1. InOSeY [No. 160]: PBEsol hole mass (harmonic mean over directions) 0.445 m_e
2. AlAsGaSb [No. 156]: LDA (remark: doubtful: the gap is so narrow that the bands may be inverted) hole mass (harmonic mean over directions) 0.135 m_e
3. O5PbS2 [No. 14]: PBEsol hole mass (harmonic mean over directions) 1.535 m_e
4. beta-bismuth monoiodide [No. 12]: r²SCAN+rVV10 hole mass (harmonic mean over directions) 0.350 m_e
5. InNbO4 (indium niobate) [No. 115], at a pressure of 2 GPa: PBEsol hole mass (harmonic mean over directions) 1.548 m_e
6. Ge9Si [No. 160], under biaxial strain of -1.5% in the (0001) plane, other dimensions fixed: PBEsol (remark: doubtful: the gap is so narrow that the bands may be inverted) hole mass (harmonic mean over directions) 0.057 m_e
7. CaCd2Mg2Se6Zn [No. 8]: r2SCAN hole mass (harmonic mean over directions) 0.584 m_e
8. HfO4Sn [No. 113], -3% [110] uniaxial strain: r2SCAN hole mass (harmonic mean over directions) 1.707 m_e, energy relative to the unstrained cell 14.33 meV/atom, uniaxial stress, positive in tension -12.29 GPa
9. Ge3O8Si [No. 71], under biaxial strain of -3% in the (001) plane, other dimensions fixed: PBE hole mass (harmonic mean over directions) 1.299 m_e, energy relative to the unstrained cell 39.56 meV/atom, mean in-plane stress, positive in tension -23.79 GPa
10. AsLu2N [No. 156]: PBE (remark: doubtful) hole mass (harmonic mean over directions) 1.284 m_e
11. C2HfO8Zr [No. 119], at a pressure of 6 GPa: PBE (remark: doubtful: the k-points may have missed a band edge, or a crossing of bands) hole mass (harmonic mean over directions) 2.093 m_e
12. hexagonal GaInO3, (0001) biaxial strain, ε = -2%: mBJ hole mass (harmonic mean over directions) 2.124 m_e
13. ScInN2 [Pm]: PBE hole mass (harmonic mean over directions) 0.587 m_e
14. LaScO3 (lanthanum scandate) [No. 156], at a pressure of 4 GPa: PBEsol (remark: doubtful) hole mass (harmonic mean over directions) 2.069 m_e
15. AlPO4 (aluminium phosphate) [No. 82], (001) biaxial strain, ε = -0.75%: optB88-vdW hole mass (harmonic mean over directions) 4.995 m_e
16. Cu2GaO4Sc [No. 164]: WC (remark: doubtful) hole mass (harmonic mean over directions) 1.248 m_e
17. BiCl [C2/m]: r²SCAN+rVV10 hole mass (harmonic mean over directions) 0.319 m_e
18. MoS5SeW2 [No. 8], +1% [010] uniaxial strain: GFN1-xTB (tight binding) hole mass (harmonic mean over directions) 1.031 m_e
19. Lu4O12Ti3 [No. 148]: rev-vdW-DF2 hole mass (harmonic mean over directions) 0.928 m_e
20. In2GaAlO6 [P-6m2], +0.8% uniaxial strain along [0001]: PBE (remark: doubtful) hole mass (harmonic mean over directions) 1.984 m_e
21. Mg2SnGeN4 [Pc], +0.75% biaxial strain in the (100) plane: mBJ hole mass (harmonic mean over directions) 0.802 m_e
22. GaN2Sc [No. 115]: GLLB-SC hole mass (harmonic mean over directions) 1.386 m_e
23. rock-salt silver bromide [No. 225], (111) biaxial strain, ε = +1%: PBEsol (remark: doubtful) hole mass (harmonic mean over directions) 0.500 m_e; vs expt.: unstrained AgBr (Fm-3m): hole mass = 1.71 m_e (single crystal, polaron mass; one of two values from band anisotropy, cyclotron resonance)
24. MgO2Sn [No. 11]: LDA hole mass (harmonic mean over directions) 1.101 m_e
25. Si3CO8 [C2], +1.5% biaxial strain in the (001) plane, other dimensions held: GLLB-SC hole mass (harmonic mean over directions) 2.592 m_e
26. CaCN2 (calcium cyanamide) [No. 166], (0001) biaxial strain, ε = +1%: PBE hole mass (harmonic mean over directions) 0.898 m_e, energy relative to the unstrained cell 0.814 meV/atom, mean in-plane stress, positive in tension 1.027 GPa
27. MgS4Zn3 [No. 8]: PBE hole mass (harmonic mean over directions) 0.520 m_e
28. anhydrite (CaSO4) [Cmcm], +1% biaxial strain in the (100) plane: r²SCAN+rVV10 (remark: doubtful) hole mass (harmonic mean over directions) 3.487 m_e
29. CaCH2O3Cl [No. 12], (001) biaxial strain, ε = -2%: LDA (remark: doubtful) hole mass (harmonic mean over directions) 2.314 m_e
30. AgO2Rb3 [No. 167]: PBE (remark: doubtful) hole mass (harmonic mean over directions) 4.445 m_e
31. SrHfO3 (strontium hafnate) [No. 221], at a pressure of 20 GPa: rev-vdW-DF2 hole mass (harmonic mean over directions) 1.108 m_e
32. rutile tin dioxide [No. 136], -1% [100] uniaxial strain: PBEsol hole mass (harmonic mean over directions) 1.473 m_e, energy relative to the unstrained cell 0.477 meV/atom, uniaxial stress, positive in tension -0.999 GPa